Computed values

- tungsten oxide (WO$_{3}$) [#165], temperature: 300: hybrid DFT (HSE06) largest eigenvalue of the κ$_{l}$ tensor at 300 K (HSE06 + BTE) 8.57 W/m-K, directionally averaged lattice thermal conductivity κ$_{L}$ of the isotopically pure crystal at 300 K from the HSE06 phonon BTE 5.52 W/m-K, four-phonon scattering fraction for heat-carrying phonons at 300 K (BTE, HSE06) 5.2 %, phonon mean-free-path at a normalised accumulated thermal conductivity of 0.5 at 300 K (Peierls–Boltzmann equation, HSE06) 25.6 nm, κ$_{lat}$ (a axis, 300 K, HSE06 BTE) 3.81 W/m-K, lattice thermal conductivity along the b axis at 300 K from the Boltzmann transport equation with HSE06 3.81 W/m-K
- Be$_{2}$GeSiN$_{4}$ [#31], temperature: 300: hybrid DFT (HSE06) largest eigenvalue of the κ$_{l}$ tensor at 300 K (HSE06 + BTE) 100.12 W/m-K, directionally averaged lattice thermal conductivity κ$_{L}$ of the isotopically pure crystal at 300 K from the HSE06 phonon BTE 102.17 W/m-K, four-phonon scattering fraction for heat-carrying phonons at 300 K (BTE, HSE06) 1.2 %, phonon mean-free-path at a normalised accumulated thermal conductivity of 0.5 at 300 K (Peierls–Boltzmann equation, HSE06) 294.2 nm, κ$_{lat}$ (a axis, 300 K, HSE06 BTE) 100.12 W/m-K, lattice thermal conductivity along the b axis at 300 K from the Boltzmann transport equation with HSE06 73.67 W/m-K
- 3R-CuAlO$_{2}$, temperature: 300: hybrid DFT (HSE06) largest eigenvalue of the κ$_{l}$ tensor at 300 K (HSE06 + BTE) 76.34 W/m-K, directionally averaged lattice thermal conductivity κ$_{L}$ of the isotopically pure crystal at 300 K from the HSE06 phonon BTE 61.78 W/m-K, four-phonon scattering fraction for heat-carrying phonons at 300 K (BTE, HSE06) 9.0 %, phonon mean-free-path at a normalised accumulated thermal conductivity of 0.5 at 300 K (Peierls–Boltzmann equation, HSE06) 87.1 nm, κ$_{lat}$ (a axis, 300 K, HSE06 BTE) 52.94 W/m-K, lattice thermal conductivity along the b axis at 300 K from the Boltzmann transport equation with HSE06 52.94 W/m-K [experimental value: thermal conductivity = 3.5 W/(m K) (delafossite, 298 K)]
- ZnAl$_{2}$GeN$_{4}$ [#121], temperature: 300: hybrid DFT (HSE06) largest eigenvalue of the κ$_{l}$ tensor at 300 K (HSE06 + BTE) 82.42 W/m-K, directionally averaged lattice thermal conductivity κ$_{L}$ of the isotopically pure crystal at 300 K from the HSE06 phonon BTE 88.35 W/m-K, four-phonon scattering fraction for heat-carrying phonons at 300 K (BTE, HSE06) 2.5 %, phonon mean-free-path at a normalised accumulated thermal conductivity of 0.5 at 300 K (Peierls–Boltzmann equation, HSE06) 326.6 nm, κ$_{lat}$ (a axis, 300 K, HSE06 BTE) 82.42 W/m-K, lattice thermal conductivity along the b axis at 300 K from the Boltzmann transport equation with HSE06 82.42 W/m-K
- gallium aluminum nitride (Ga$_{3}$AlN$_{4}$) [#31], temperature: 300: hybrid DFT (HSE06) largest eigenvalue of the κ$_{l}$ tensor at 300 K (HSE06 + BTE) 138.46 W/m-K, directionally averaged lattice thermal conductivity κ$_{L}$ of the isotopically pure crystal at 300 K from the HSE06 phonon BTE 145.40 W/m-K, four-phonon scattering fraction for heat-carrying phonons at 300 K (BTE, HSE06) 2.9 %, phonon mean-free-path at a normalised accumulated thermal conductivity of 0.5 at 300 K (Peierls–Boltzmann equation, HSE06) 677.2 nm, κ$_{lat}$ (a axis, 300 K, HSE06 BTE) 135.08 W/m-K, lattice thermal conductivity along the b axis at 300 K from the Boltzmann transport equation with HSE06 133.12 W/m-K
- iron aluminum fluoride (FeAlF$_{6}$) [#148], temperature: 300: hybrid DFT (HSE06) (remark: without scattering by spins) largest eigenvalue of the κ$_{l}$ tensor at 300 K (HSE06 + BTE) 7.63 W/m-K, directionally averaged lattice thermal conductivity κ$_{L}$ of the isotopically pure crystal at 300 K from the HSE06 phonon BTE 6.74 W/m-K, κ$_{lat}$ (a axis, 300 K, HSE06 BTE) 6.30 W/m-K, lattice thermal conductivity along the b axis at 300 K from the Boltzmann transport equation with HSE06 6.30 W/m-K, lattice thermal conductivity along the c axis at 300 K (BTE, HSE06) 7.63 W/m-K
- WTe7O24 [R-3], temperature: 300: hybrid DFT (HSE06) largest eigenvalue of the κ$_{l}$ tensor at 300 K (HSE06 + BTE) 49.82 W/m-K, directionally averaged lattice thermal conductivity κ$_{L}$ of the isotopically pure crystal at 300 K from the HSE06 phonon BTE 39.60 W/m-K, four-phonon scattering fraction for heat-carrying phonons at 300 K (BTE, HSE06) 2.0 %, phonon mean-free-path at a normalised accumulated thermal conductivity of 0.5 at 300 K (Peierls–Boltzmann equation, HSE06) 80.9 nm, κ$_{lat}$ (a axis, 300 K, HSE06 BTE) 33.14 W/m-K, lattice thermal conductivity along the b axis at 300 K from the Boltzmann transport equation with HSE06 33.14 W/m-K
- copper palladium oxide (CuPd$_{3}$O$_{4}$) [#65], temperature: 300: hybrid DFT (HSE06) (remark: without scattering by spins) largest eigenvalue of the κ$_{l}$ tensor at 300 K (HSE06 + BTE) 99.71 W/m-K, directionally averaged lattice thermal conductivity κ$_{L}$ of the isotopically pure crystal at 300 K from the HSE06 phonon BTE 95.56 W/m-K, κ$_{lat}$ (a axis, 300 K, HSE06 BTE) 77.33 W/m-K, lattice thermal conductivity along the b axis at 300 K from the Boltzmann transport equation with HSE06 99.71 W/m-K, lattice thermal conductivity along the c axis at 300 K (BTE, HSE06) 81.17 W/m-K